Simulation summary

Crystal & Symmetry & System & experiment & Functional & Remark & Result \\
\hline
Na2TiF6 & P321 & - & - & HSE & - & calculated band gap 7.30 eV \\
α-Gd$_2$Si$_2$O$_7$ & - & - & - & r²SCAN & the magnetic order is undecided & net moment 0.00 μB per atom \\
cubic SrMoO$_3$ & Pm$\bar{3}$m & - & - & r2SCAN, from the optical spectrum & - & plasma energy of the free electrons 3.36 eV \\
CdInCrS4 & Imma & - & - & r²SCAN & - & net moment 0.00 μB per atom \\
Hf$_2$InN & P6$_3$/mmc & - & - & Eliashberg theory (on r2SCAN's linear response, with PBEsol's spin-orbit correction) & - & product of λ and the phonons' mean square energy in r2SCAN, with any correction for spin-orbit coupling 301 meV²; logarithmic mean energy of the phonons that couple in r2SCAN, with any correction for spin-orbit coupling 18.9 meV \\
Ti$_2$VO$_6$ & P4$_2$/mnm & - & - & r2SCAN+U & - & calculated band gap 1.29 eV \\
Y$_2$MgCu$_2$ & P4/mbm & - & - & isotropic Eliashberg theory in r2SCAN & - & superconducting temperature by isotropic Eliashberg theory in r2SCAN, with any correction for spin-orbit coupling 3.1 K \\
Li3PrS3 & R-3 & - & - & r²SCAN & - & bulk modulus 45 GPa \\
Cd$_2$Ge$_2$AsP$_3$ & C2 & - & - & r²SCAN & - & volume 23.1 Å³ per atom \\
pyrophanite (MnTiO$_3$) & R$\bar{3}$ & - & - & r2SCAN+U with the gap of HSE06, with independent particles & - & film's extinction coefficient k at 365 nm 0.03; film's refractive index n at 365 nm 2.80 \\
Bi$_4$Te$_3$S$_3$ & R3m & temperature: 600, bands: hse06, carriers: holes, doping: 19 & - & strained cells' levels (r2SCAN, without spin-orbit coupling) & - & holes' deformation potential 5.1 eV \\
Cu2ZnSnTe3Se & Cm & - & - & r2SCAN+rVV10 & - & free path beyond which half of the heat is carried at 300 K by the Boltzmann equation in r2SCAN 136.3 nm; share of the heat-carrying phonons' scattering that is by four-phonon collisions in r2SCAN with dispersion forces at 300 K 15 % \\
LaCu$_6$Ag$_6$ & Immm & - & - & r²SCAN & - & width of the hyperbolic range of photon energy 0.00 eV; chroma C* 12; lightness L* 84; redness a* 5; yellowness b* 11; least plasma energy over polarisations 3.58 eV \\
RbGeH & P2$_1$/m & - & - & r2SCAN+rVV10, Reuss's bound at 300 K & - & Reuss bulk modulus at 300 K by r2SCAN 15.4 GPa \\
Na$_4$Sn & R$\bar{3}$m & - & Na4Sn (phase not stated): formation enthalpy = -21 kcal/mol (298 K) & r²SCAN & - & energy of formation -0.18 eV per atom \\
Ca$_3$V$_2$O$_8$ & C2/m & - & - & G0W0@r2SCAN & - & calculated least direct gap by G0W0 with spin-orbit coupling 6.15 eV; calculated excess of the least direct gap over the band gap by G0W0 with spin-orbit coupling 0.13 eV \\